First-principles data

| compound | space group | system | theory | remark | result |
|---|---|---|---|---|---|
| NaCl-type potassium hydride | - | - | PBE | without LO-TO splitting | top optical phonon 436 cm⁻¹ |
| monoclinic YInSi2O7 | C2 | - | SevenNet-l3i5 (machine-learned potential) | - | bulk modulus 138 GPa |
| TeMoO6 | - | two-dimensional crystal | PBE | - | mean distance to the nearest neighbour 1.830 Å; height between the outermost atoms 6.563 Å; lattice constant a 3.747 Å; lattice constant b 3.839 Å; mean distance from the Te site to its 5 nearest neighbours 1.951 Å |
| cubic Pd2AuBi | Fm-3m | - | PBE | - | density of states within about 0.2 eV of the Fermi level 0.343 states/eV per atom; mean Fermi velocity 8.360 10⁵ m/s |